Simulation summary

Compound & Case & Functional & Remark & Result \\
\hline
diffusion of the pair of substitutional C and a vacancy on Si sites along the (211) twin boundary in C11b WSi2 & - & RPBE & not checked against measurements & diffusion barrier along [1-20] 1.48 eV; diffusion barrier along [21-5] 1.48 eV; minimum migration barrier over directions, relative to the bulk value -0.31 eV \\
Ge-Ge bond breaking in Ge(OH)-Ge by OH⁻ in water, corner site, ten-atom Ge cage with H termination, (111)-face cluster model & 1 M etchant, +3 explicit H2O, direct reaction, no adduct formed & ωB97M-V/SMD//B3LYP-D4 & this method missed its lab check & reactant-complex free energy at 25 °C, referenced to the free reactants 14.1 kJ mol⁻¹; Gibbs energy with respect to the infinitely separated reactants of the intermediate with the bond cleaved and a new group attached to the centre at 25 °C 52.3 kJ mol⁻¹; Gibbs energy ΔG of transition state 2 (transfer of hydrogen) relative to the infinitely separated reactants at 25 °C 93.8 kJ mol⁻¹; relative Gibbs energy of the post-reaction complex (25 °C, separated reactants as zero) 30.5 kJ mol⁻¹ \\
[Zr(C₂H₄NO₂)(OH)₂(H₂O)₃]⁺(aq) & pentagonal bipyramidal, singlet, ligand bound by 1 amine N and 1 carboxyl O; ligand, in any protonation state: glycinate & B3LYP-D4/C-PCM with no outer waters & - & length of the bond between Zr and the carboxyl O of the ligand 2.144 Å; Zr–N(amine) bond length 2.361 Å; r(Zr-OH) 1.993 Å; d_min(Zr–OH2) 2.277 Å; longest Zr–O(H2O) bond 2.344 Å \\
Si-O bond breaking by HF₂⁻(aq) in SiO₂ modeled as a Si(OH)₃-OSi(OH)F₂ cluster & 3 additional explicit H₂O, etchant at 1 mol L⁻¹, associative reaction path & r²SCAN-D4/SMD//B3LYP-D4 & this method missed its lab check; the change with temperature is unreliable & log10 of the Eyring rate constant per bond (s⁻¹) at 80 °C and 1 M etchant 6.7 \\